DFT results

[optB88-vdW] Te2 Zr1, 2D form, two monolayers in the same orientation, tellurium above zirconium: electronic DOS in a window of about ±0.2 eV centered on the Fermi energy = 0.299 states/eV per atom